GFN1-xTB (tight binding) run on NbWMo₂S₈ (space group No. 8), at 6 GPa finished: theoretical electronic band gap = 0.0 eV